## SnAg3 (Pmmn, orthorhombic), D0a structure, axes b < c < a, in tension along [001], other stresses relaxed
r²SCAN results
remark: past the first instability in r2SCAN
lateral strain ε_lat parallel to [100] at 17.5% axial extension: -3.5 %
lateral strain ε_lat parallel to [100] at 20% axial extension: -3.7 %
lateral strain ε_lat parallel to [100] at 22.5% axial extension: -4.1 %
lateral strain ε_lat parallel to [100] at 25% axial extension: -4.4 %
lateral strain ε_lat parallel to [100] at 27.5% axial extension: -4.6 %

## SrF2 (Fm-3m, cubic), fluorite-type structure, in tension along [110], other stresses relaxed
r²SCAN results
remark: past the first instability in r2SCAN
lateral strain ε_lat parallel to [001] at 15% axial extension: -2.0 %
lateral strain ε_lat parallel to [001] at 17.5% axial extension: -2.1 %
lateral strain ε_lat parallel to [001] at 20% axial extension: -2.1 %
lateral strain ε_lat parallel to [001] at 22.5% axial extension: -2.1 %
lateral strain ε_lat parallel to [001] at 25% axial extension: -2.0 %
lateral strain ε_lat parallel to [001] at 27.5% axial extension: -1.9 %

## BN (P63/mmc, hexagonal), layered hexagonal structure, in tension along [10-10], other stresses relaxed
r2SCAN+rVV10 results
lateral strain ε_lat normal to the plane containing the load axis and [-12-10] at 1% longitudinal tensile strain: 0.0 %
lateral strain ε_lat normal to the plane containing the load axis and [-12-10] at 2.5% longitudinal tensile strain: -0.1 %
lateral strain ε_lat normal to the plane containing the load axis and [-12-10] at 5% longitudinal tensile strain: -0.2 %
lateral strain ε_lat normal to the plane containing the load axis and [-12-10] at 7.5% longitudinal tensile strain: -0.5 %
lateral strain ε_lat normal to the plane containing the load axis and [-12-10] at 10% longitudinal tensile strain: -0.6 %
lateral strain ε_lat normal to the plane containing the load axis and [-12-10] at 12.5% longitudinal tensile strain: -1.5 %

## Cu (Fm-3m, cubic), ordered alloy with Sb substituting for 1 of 16 Cu atoms, neutral Cu15Sb cell of symmetry Im-3m, in tension along [110], other stresses relaxed
r²SCAN results
lateral strain ε_lat normal to the plane containing the load axis and [001] at 8.8% longitudinal tensile strain: 2.3 %
lateral strain ε_lat normal to the plane containing the load axis and [001] at 10% longitudinal tensile strain: 3.1 %

## NiSi2 (Fm-3m, cubic), fluorite-type structure, in tension along [100], other stresses relaxed
r²SCAN results
remark: past the first instability in r2SCAN
lateral strain ε_lat normal to the plane containing the load axis and [010] at 55% longitudinal tensile strain: -10.6 %
lateral strain ε_lat normal to the plane containing the load axis and [010] at 57.5% longitudinal tensile strain: -10.8 %
lateral strain ε_lat normal to the plane containing the load axis and [010] at 60% longitudinal tensile strain: -10.8 %
lateral strain ε_lat normal to the plane containing the load axis and [010] at 62.5% longitudinal tensile strain: -11.0 %
lateral strain ε_lat normal to the plane containing the load axis and [010] at 65% longitudinal tensile strain: -11.1 %
lateral strain ε_lat normal to the plane containing the load axis and [010] at 67.5% longitudinal tensile strain: -11.2 %

## BeSe (F-43m, cubic), in tension along [110], other stresses relaxed
r²SCAN results
lateral strain ε_lat normal to the plane containing the load axis and [001] at 1% longitudinal tensile strain: 0.0 %
lateral strain ε_lat normal to the plane containing the load axis and [001] at 2.5% longitudinal tensile strain: 0.0 %
lateral strain ε_lat normal to the plane containing the load axis and [001] at 5% longitudinal tensile strain: -0.1 %
lateral strain ε_lat normal to the plane containing the load axis and [001] at 7.5% longitudinal tensile strain: -0.1 %
lateral strain ε_lat normal to the plane containing the load axis and [001] at 10% longitudinal tensile strain: -0.1 %
lateral strain ε_lat normal to the plane containing the load axis and [001] at 12.5% longitudinal tensile strain: -0.1 %

## NbN (Fm-3m), in compression along [111], other stresses relaxed
r²SCAN results
remark: in r2SCAN the structure is unstable, or nearly so, even before it's strained
lateral strain in the [1-10] direction at 20% axial compression: 9.5 %

## In2O3 (Ia-3, cubic), bixbyite-type structure, in tension along [111], other stresses relaxed
r²SCAN results
lateral strain ε_lat parallel to [2-1-1] at 1% axial extension: -0.3 %
lateral strain ε_lat parallel to [2-1-1] at 2.5% axial extension: -0.8 %
lateral strain ε_lat parallel to [2-1-1] at 5% axial extension: -1.5 %
lateral strain ε_lat parallel to [2-1-1] at 7.5% axial extension: -2.2 %
lateral strain ε_lat parallel to [2-1-1] at 10% axial extension: -2.7 %
lateral strain ε_lat parallel to [2-1-1] at 12.5% axial extension: -3.2 %